Sn15SiS32 [R-3m], (02-21) surface; r²SCAN; ionization potential: 5.66 eV
IrLa₂O₆ [P2₁/c]; r2SCAN with spin-orbit coupling; weak moment per magnetic atom: 0.147 μB; canting angle: 2.97 °
Cd₂Cl₆Pb [P3̄1m]; r2SCAN+rVV10; bulk modulus: 40 GPa
Rb2CrO4 [Pnma]; r²SCAN; shear modulus: 14 GPa; Young's modulus: 36 GPa
AlNb₂ [P4₂/mnm]; r2SCAN+rVV10; elongation of the equilibrium shape: 1.01; flatness of the equilibrium shape: 1; share of the equilibrium shape on its main form of face: 23 %; mean surface energy of the equilibrium shape: 2.63 J/m²; formation energy of a 5 nm particle: 0.000 eV per atom; sphericity of the equilibrium shape: 0.97
In₂LaRh [Cmcm]; r²SCAN; shear modulus: 29 GPa; Young's modulus: 77 GPa
HfZr2N [P63/mmc]; r2SCAN+rVV10; energy of formation: -1.01 eV per atom
FeB-type hafnium monosilicide, (110) surface, slab: large; r²SCAN; adsorption energy of H by r2SCAN: -0.44 eV